| Formula | Symmetry | System | Theory | Remark | Result |
|---|---|---|---|---|---|
| (0001)-oriented wurtzite ZnO with a hydroxyl-terminated surface carrying 5.6 bridged OH groups/nm² | - | reaction BuSH → SBu* + H* (by S-H scission; BuSH = butanethiol), 1.08 nm² supercell | ωB97M-V//r²SCAN+rVV10 | not checked against measurements; other bonds change too; the polar slab has an unscreened field | reaction energy (from the separated reactants to the adsorbed products) -1.94 eV |
| Ru | Fm-3m, No. 225 | Pd substituting for Ru at the (111) coherent twin boundary | PBEsol on r²SCAN geometries | not checked against measurements; the reference site may not be converged | segregation energy (on the site nearest the fault plane, negative if bound) 0.246 eV; segregation energy (on the lowest site near the fault, negative if bound) -0.063 eV |
| Au | Fm-3m, No. 225 | suspended (111)-oriented film, 1.43 nm in thickness,, [10-1] transport, 6 ML slab, 300 K | PBEsol + non-self-consistent spin-orbit coupling on rescaled r²SCAN geometries | not checked against measurements | ballistic conductance per width (Fermi level shifted by -0.2 eV) 16.5 G₀/nm; ballistic conductance per width (Fermi level shifted by -0.1 eV) 16.8 G₀/nm; ballistic conductance per width (Fermi level shifted by +0.1 eV) 17.2 G₀/nm; ballistic conductance per width (Fermi level shifted by +0.2 eV) 17.7 G₀/nm |
| decomposition of adsorbed SiCl2N(CH3)2 to adsorbed SiClN(CH3)2 and adsorbed Cl on silicon-terminated TiSi(210) (indexed with b < c < a) | - | - | optB88-vdW//rev-vdW-DF2 | not checked against measurements | reaction energy (each species adsorbed separately) -0.17 eV |
| reaction Si2* → 2 Si* on Al-terminated γ-TiAl(110) | - | - | RPBE//rev-vdW-DF2 | not checked against measurements | reaction energy (each species adsorbed separately) 0.47 eV |
| GaLi2 | Cmcm, No. 63 | DFT-r2SCAN optimised structure, c0 < a0 < b0 | LAK | - | product ρλ of resistivity and mean free path (constant mean free path, along a) 16.4 ×10⁻¹⁶ Ω m²; product ρλ of resistivity and mean free path (constant mean free path, along b) 20.5 ×10⁻¹⁶ Ω m²; product ρλ of resistivity and mean free path (constant mean free path, along c) 11.7 ×10⁻¹⁶ Ω m²; product ρλ of resistivity and mean free path (constant mean free path, from the conductivity's mean over directions) 15.3 ×10⁻¹⁶ Ω m² |
| tetragonal (P42/nmc) ZrO2 with Y on 6.25% of the cation sites and compensating vacancies on 1.56% of the O sites | - | clamped to the polar phase's (001) plane at -1% biaxial strain, in its own lowest orientation, one quasi-random Zr30Y2O63 cell | r²SCAN | the same calculation in r2SCAN+rVV10 missed its lab check | mean static permittivity (at fixed strain) 43.3; static permittivity normal to the film (at fixed strain, with its fourfold axis in the film's plane) 57.7; lowest principal static permittivity (at fixed strain) 20.2; middle principal static permittivity (at fixed strain) 50.2; highest principal static permittivity (at fixed strain) 59.5 |
| wurtzite-type Ga0.75Sc0.25N with indium substituted on 4.17% of the cation sites | - | stress-free, Ga34Sc12In2N48 SQS supercell, one configuration, monodomain | HSE06 | not checked against measurements | piezoelectric constant e33 1.45 C/m²; piezoelectric constant e31 -0.50 C/m²; piezoelectric constant e15 -0.27 C/m²; piezoelectric constant e31,f of a clamped film -1.13 C/m² |
| amorphous indium gallium zinc oxide with an atomic ratio of In:Ga:Zn = 1:1:2 | - | O atom (bonded to 1 In, 1 Ga and 2 Zn; 2.92 Å from the defect) at an O vacancy (charge +2; the missing O was bonded to 1 Ga and 2 Zn; nearest metals Zn at 2.4 Å, Zn at 2.5 Å, Ga at 3.0 Å, Zn at 3.6 Å and Zn at 3.6 Å) | r²SCAN | such values missed their lab check; a learned potential made the glass | quadrupole coupling C_Q of ¹⁷O -2.94 MHz; field-gradient asymmetry η 0.61 |
| bare RuAl(110) surface | - | surface Ru atom (bonded to 6 Al and 4 Ru, and to F of the adsorbate; 0.1 Å above the adsorbate-free surface's top heavy atom; one of 3 alike) beside reacted WF6 (split into F4W (on Al and Ru) and 2 × F (on Al and Ru)), adsorbed at a surface density of 1.00 × 10¹⁴ per cm² | PBEsol ΔSCF on r²SCAN+rVV10 geometries | its lab check passed, but had no case like this; other products may be lower | core-level Ru 3d5/2 binding-energy shift (relative to the substrate's own line) -0.03 eV |
| gaseous RhH(PF3)2 | - | name: hydridobis(trifluorophosphine)rhodium | PBE0-D3(BJ)//ωB97X-D3(BJ) | not checked against measurements | vertical ionization energy 8.84 eV; adiabatic ionization energy 7.92 eV; vertical electron affinity 1.18 eV; adiabatic electron affinity 1.76 eV; anion vertical detachment energy 2.42 eV |
| Ge4Se3S | P-1, No. 2 | C-on-S substitution, alloy with ordered site occupancies | r²SCAN+rVV10 | - | distance from the C atom to its nearest neighbour, Ge (charge 0) 1.83 Å; displacement of the C atom from the lattice site (charge 0) 0.44 Å; distance from the C atom to its nearest neighbour, Ge (charge -2) 2.02 Å; displacement of the C atom from the lattice site (charge -2) 0.28 Å |
| dissociation step *CHOH → *CH + *OH on the (110) facet of CoSi2 terminated by both Co and Si | - | - | harmonic transition-state theory on RPBE//rev-vdW-DF2 | - | log10 of the forward rate constant in s⁻¹ (200 °C) 4.3; log10 of the forward rate constant in s⁻¹ (300 °C) 5.7; log10 of the forward rate constant in s⁻¹ (400 °C) 6.8; log10 of the backward rate constant in s⁻¹ (300 °C, per site at unit coverages) -4.7 |
| Mo_2 supported on CH3-passivated Si(111), every top-layer Si atom capped by a single CH3 | - | most stable structure located, not reacted with the substrate | r²SCAN+rVV10 | this method missed its lab check; rests on an intact structure that is metastable against reacting with the surface | energy per atom relative to the bulk metal 4.51 eV; binding energy per atom against free atoms (positive if bound) 1.48 eV |
| reaction Mo((CH3)3CN)2(N(CH3)2)2(g) + 6 H2(g) → Mo(s) + 2 CH3NCH2(g) + N2(g) + 8 CH4(g) | - | - | ωB97M-V with measured sublimation enthalpies | this method missed its lab check | reaction enthalpy at 298 K -4.41 eV |
| a-InGaZnO4 (cooling rate 270 K/ps) | - | O atom (bonded to 2 In and 2 Ga; 2.54 Å from the defect) at an O vacancy holding one H (charge +1; as H on metal; the missing O was bonded to 2 In and 2 Ga; nearest metals Ga at 1.9 Å, In at 2.2 Å, Ga at 2.6 Å, In at 2.8 Å and In at 3.5 Å) | HSE06 on r²SCAN geometries | such values missed their lab check; a learned potential made the glass | quadrupole coupling C_Q of ¹⁷O 1.76 MHz |
| one Ag atom on free-standing monolayer 1H-WSe2 with O in place of one Se of the upper face | - | where it lands from above | r²SCAN+rVV10 | - | Bader charge of Ag 0.20 e; Hirshfeld moment of Ag 0.55 μB; net spin moment 1 μB; shortest Ag-O distance 2.46 Å; shortest Ag-Se distance 3.01 Å |
| Σ59 (3 3 10)[1-10] symmetric tilt grain boundary in bcc Ta | - | - | r²SCAN | not checked against measurements; may depend on the cell's size | work of separation to the crystal's plain, relaxed faces 4.49 J/m² |
| amorphous indium gallium zinc oxide with an atomic ratio of In:Ga:Zn = 4:1:1 | - | In atom (bonded to 6 O at 2.07 to 2.43 Å), defect-free, melt-quenched sample 1 | r²SCAN | such values missed their lab check, which had only other elements; a learned potential made the glass | quadrupole coupling C_Q of ¹¹⁵In 258 MHz; field-gradient asymmetry η 0.88 |
| gas-phase reaction Zr(MeCp)2Me(OMe) → Zr(MeCp)2HMe + HCHO | - | - | r²SCAN-D4//PBE0-D3(BJ) | not checked against measurements; the saddle lies below the separated products | activation enthalpy at 298 K (one step) 231.3 kJ/mol |
| Σ5 (210)[001] symmetric tilt grain boundary in fcc Al | - | tension along z (GB normal) at 0 K, εxx = εyy = 0, 32-site bicrystal, min. width 4.0 Å, inter-GB distance 15 Å, ENCUT = 450 eV, εzz referred to the pure bicrystal length, σzz > 0 for tension | PBEsol | - | normal stress (at 18% strain) 9.8 GPa; normal stress (at 21% strain) 10.2 GPa; normal stress (at 24% strain) 10.8 GPa; normal stress (at 27% strain) 11.0 GPa |
| clean W(110) surface | - | bis(cyclopentadienyl)dimethylhafnium adsorbed on a full inhibitor layer of 3-hexyne (bound by hexyne → C6H9* + ½ H2; 3.4 per nm²), 1.48 nm² supercell | transition-state theory on rev-vdW-DF2//r²SCAN+rVV10 | not checked against measurements; with estimated vibrations | log10 of the rate constant of molecular desorption in s⁻¹ (150 °C) 12.9 |
| Ta at the Σ5 (210)[001] symmetric tilt grain boundary in fcc Ir | - | substituting for Ir, 6.05 solute atoms per nm² | PBEsol with spin–orbit coupling + Landauer transport | the same calculation in r2SCAN missed its lab check on pure metals' clean boundaries; may not be converged | specific resistance added to the clean boundary's 0.658 fΩ m²; specific resistance 1.15 fΩ m²; mean electron reflection probability 69.3 %; Landauer conductance per area 0.6003 ×10¹⁵ S/m² |
| AlV2C | P63/mmc, No. 194 | Co diffusion by exchange with a vacancy, substitutional on the Al site, paired with V_Al | r²SCAN | - | magnetic moment of Co (at the transition state) 1.78 μB; relaxation volume (at the transition state) -1.8 Å³; shortest Co-V distance (at the transition state) 2.38 Å; shortest Co-Al distance (at the transition state) 2.42 Å |
| HfO2 in the monoclinic P21/c phase with cation-site fractions of 12.5% Al and 6.25% Ge and a compensating O-site vacancy fraction of 3.12% | - | σ = 0, single SQS configuration, Hf26Al4Ge2O62 | LDA | not checked against measurements | shortest edge of the pseudocubic cell 5.018 Å; middle edge of the pseudocubic cell 5.056 Å; longest edge of the pseudocubic cell 5.201 Å |
| RhAl(110)/SiO2(0001) coincidence interface (α-quartz, O-terminated), Al on Rh site | - | one antisite in an interface area of 1.25 nm², surface-cell ratio 10:6, relative rotation 0°, mismatch accommodated in SiO2 (0.9%, -1.1%) | r²SCAN | not checked against measurements; an idealized interface, with no sites tried inside the SiO2; the partner has distorted | segregation energy from a substitutional site in bulk RhAl (negative if bound) (most stable site) -5.65 eV |
| an isolated pair of neutral Br and Ir atoms | - | lowest electronic state found, spin-unrestricted | scalar-relativistic r²SCAN | - | expectation value of S² (1.4 Å apart) 2.02; expectation value of S² (1.5 Å apart) 2.02; expectation value of S² (1.6 Å apart) 2.02; expectation value of S² (1.8 Å apart) 2.02; expectation value of S² (2 Å apart) 2.02; expectation value of S² (2.2 Å apart) 2.02 |
| single gas-phase pair of neutral Si and Tc atoms | - | lowest state found, V(r)/(Z_1Z_2e²/4πε_0r) | scalar-relativistic r²SCAN | not checked against measurements | screening function (0.2 Å apart) 0.252; screening function (0.25 Å apart) 0.193; screening function (0.3 Å apart) 0.152; screening function (0.35 Å apart) 0.123; screening function (0.4 Å apart) 0.101; screening function (0.45 Å apart) 0.0814 |
| sinoite (Si2N2O) | - | pair made of a F-on-O substitution and H in an interstitial position, charge -1, spin 1/2, about Cs symmetry, nucleus: O with 2 Si at 1.62 Å, 3.32 Å from the atom with the most spin | HSE06 | this charge is never the stable one | net p spin on the atom (in its PAW sphere) 0.007 electrons |
| interstitial H near the interface of amorphous ZrO2 on amorphous Al2O3 | - | 0.6 Å into the amorphous Al2O3 from interface 1, bonded to 1 O at charge +1, bonded to 2 Zr at charge -1 | TASK | one site in one model; the same calculation in HSE06 missed its lab check | effective correlation energy U (charge 0) -3.56 eV |
| cyclo[CH2CH2CH2CHCH] adsorbed on Si-terminated NiSi2(111) | - | - | optB88-vdW//rev-vdW-DF2 | the same calculation in rev-vdW-DF2 missed its lab check | adsorption energy (negative if bound) -1.28 eV; formation energy (against CH4(g) and H2(g)) 3.52 eV |
| cubic InP | F-43m, No. 216 | Si-on-P substitution, under the most favourable growth conditions for the dopant, Δμ_Si = 0 eV and Δμ_P = -0.71 eV relative to the elemental phases | r²SCAN+rVV10 with HSE06 band edges | not checked against measurements | formation energy with Fermi level at valence band top (charge 0) 1.57 eV; formation energy with Fermi level at valence band top (charge -1) 1.76 eV; formation energy with Fermi level in mid gap 1.06 eV |